r2SCAN+rVV10 run on KTlPbO2 (No. 12) finished: formation energy from the elements = -1.21 eV per atom